Computed values

cubic C (space group Fd3̄m), beryllium at a substitutional site next to nitrogen at a substitutional site, charge 0, spin 1/2, about Cs symmetry, nucleus: C with 4 C at 1.53 to 1.55 Å, 2.41 Å from the atom with the most spin | PBEsol on HSE06 geometries | isotropic ¹³C hyperfine coupling constant: 13.0 MHz | anisotropic ¹³C HFC A_aniso (A∥ = A_iso + 2A_aniso): 4.13 MHz | Voronoi spin population of the atom: 0.029 electrons
a-In-Zn-O (cation ratio In:Zn = 2:1), O atom (bonded to 2 In and 2 Zn; 3.15 Å from the defect) at an O vacancy (charge 0; the missing O was bonded to 3 In; nearest metals In at 1.3 Å, In at 1.7 Å, In at 3.4 Å, Zn at 3.5 Å and In at 3.5 Å) | LAK on r²SCAN geometries (remark: such values missed their lab check; a learned potential made the glass; the structure isn't a minimum in HSE06; it may ionize in a larger cell; includes a lasting rearrangement of the glass) | ¹⁷O quadrupole coupling C_Q (eQV_zz/h): 2.16 MHz